Calculated properties

When a nanosheet of Mg2SnSe6S is calculated with r²SCAN+D3(BJ) (remark: doubtful: it includes the strain energy of another functional's geometry), the formation enthalpy is -0.5 eV per atom.